CsCl-type nickel monoaluminide, +2% uniaxial strain along [110]
functional: WC
computed band gap: 0.00 eV
experiment: unstrained NiAl (CsCl structure, Pm-3m): band gap 0 eV (metallic, no gap)

Mg9CdIn2 (space group P-3m1)
functional: r²SCAN
volume: 22.0 Å³ per atom

CsZnInBr4Cl2 (space group C2)
functional: LDA
highest zone-centre vibration of the computed cell: 260.8 cm⁻¹

ordered Ga<sub>0.4</sub>Al<sub>0.6</sub>P (space group I-4m2, no. 119)
functional: LDA
volume: 20.0 Å³ per atom

MgSc<sub>3</sub>Pt<sub>2</sub> (space group P4/mmm, no. 123)
functional: GGA-PBEsol
lowest optical phonon at the zone centre (negative if imaginary): 66.82 cm⁻¹

CaCd2PdPt (space group Cmcm), on the lattice of CaMg2PdPt
functional: MVS
density of states within about 0.2 eV of the Fermi level: 0.337 states/eV per atom

Zr<sub>3</sub>SiO (space group Cmcm, no. 63)
functional: GGA-PBEsol
bulk modulus: 168 GPa

Na<sub>2</sub>SrSe<sub>2</sub> (space group P-3m1, no. 164)
functional: r²SCAN
static permittivity: 8.4

ZrNb<sub>2</sub>Te<sub>6</sub> (space group P-31m, no. 162), on the lattice of ZrTi2Te6
functional: rVV10
density of states within about 0.2 eV of the Fermi level: 0.738 states/eV per atom

Ca2HgO3 (space group R-3m), on the lattice of Cd2HgO3
functional: r²SCAN
lowest optical phonon at the zone centre (negative if imaginary): 96.00 cm⁻¹

Cs<sub>2</sub>Na<sub>3</sub>LiF<sub>6</sub> (space group C2, no. 5)
functional: HSE
computed band gap: 8.12 eV

La<sub>2</sub>Sc<sub>3</sub>P<sub>4</sub>As (space group Imm2, no. 44), +0.8% biaxial strain in the (010) plane
functional: r²SCAN
density of states within about 0.2 eV of the Fermi level: 0.078 states/eV per atom
energy relative to the unstrained cell: 1.815 meV/atom
mean in-plane stress, positive in tension: 1.544 GPa

Ru4NiPt3P4 (space group P-43m)
functional: GGA-PBEsol
longitudinal speed of sound in a polycrystal: 5.776 km/s
transverse speed of sound in a polycrystal: 2.929 km/s
elastic Debye temperature: 406.6 K

Mg2LuAg (space group F-43m)
functional: optB86b-vdW
energy of formation: -0.13 eV per atom

MnIr3 (space group P4/mmm), +2.25% biaxial strain in the (110) plane
functional: WC
remark: not the ground state
computed band gap: 0.00 eV

CsZnInBr<sub>5</sub>Cl (space group P1, no. 1)
functional: PET-OMAD-S (machine-learned potential)
bulk modulus: 15 GPa

Sc<sub>3</sub>Se<sub>2</sub>S (space group Immm, no. 71)
functional: SevenNet-0 (machine-learned potential)
remark: without LO-TO splitting
top optical phonon: 262 cm⁻¹

Mg<sub>2</sub>InSc<sub>3</sub>Cu<sub>6</sub> (space group Immm, no. 71)
functional: GGA-PBEsol
energy of formation: -0.25 eV per atom

NiWP<sub>2</sub> (space group P6<sub>3</sub>/mmc, no. 194)
functional: r²SCAN+rVV10
volume: 13.3 Å³ per atom

Ta<sub>4</sub>Mo<sub>3</sub> (space group P6/mmm, no. 191)
functional: AM05
density of states within about 0.2 eV of the Fermi level: 0.905 states/eV per atom

B1 zinc oxide, -1.5% uniaxial strain along [001]
functional: mTASK
computed band gap: 2.18 eV
experiment: unstrained ZnO (hexagonal): band gap 3.2 eV (300 K, direct)

ordered CaAuP<sub>0.5</sub>Sb<sub>0.5</sub> (space group P3m1, no. 156), at 4 GPa
functional: MS1
volume: 22.0 Å³ per atom

ordered W<sub>2</sub>Si<sub>0.25</sub>Ge<sub>0.75</sub> (space group P422, no. 89)
functional: GGA-PBEsol
energy of formation: 0.15 eV per atom

K<sub>2</sub>H<sub>2</sub>Te (space group C2/c, no. 15)
functional: MACE-MPA-0 (machine-learned potential)
energy of formation: -0.67 eV per atom

ordered Ge<sub>0.25</sub>Si<sub>0.75</sub> (space group R-3, no. 148), -0.5% uniaxial strain along [0001]
functional: optB86b-vdW
density of states within about 0.2 eV of the Fermi level: 0.106 states/eV per atom

BaSr<sub>3</sub>AsBiO (space group I4mm, no. 107)
functional: r²SCAN+D3(BJ)-ATM
mean electron mass: 0.24 electron masses

CaGeN (space group P4/nmm), +3% uniaxial strain along [001]
functional: WC
remark: without LO-TO splitting
top optical phonon: 664 cm⁻¹

TiSnS3Se (space group Pm)
functional: r²SCAN+D3(BJ)
computed band gap: 0.00 eV

Li5AgCu4 (space group Cmmm), -0.75% uniaxial strain along [100]
functional: r²SCAN
lattice constant a: 3.710 Å
lattice constant b: 19.70 Å
lattice constant c: 3.743 Å
density: 4.816 g/cm³
mean distance to the nearest neighbour: 2.571 Å
shortest distance from Cu to its first shell of neighbours: 2.476 Å

rock-salt BaO (space group Fm-3m)
functional: r²SCAN
density: 5.981 g/cm³
mean distance to the nearest neighbour: 2.771 Å
lattice constant a: 5.543 Å
shortest distance from Ba to another atom: 2.771 Å
experiment: density 6.09 g/cm³ (halite, calculated from molar volume), a = 5.52 Å

Cs<sub>2</sub>AgAs (space group Cmcm, no. 63), +4.5% biaxial strain in the (001) plane, other dimensions held
functional: r²SCAN
remark: without LO-TO splitting
top optical phonon: 201 cm⁻¹

Sr<sub>3</sub>MgO<sub>4</sub> (space group Cmmm, no. 65)
functional: r²SCAN
mean electronic relative permittivity: 3.553
long-wavelength refractive index (mean over directions): 1.885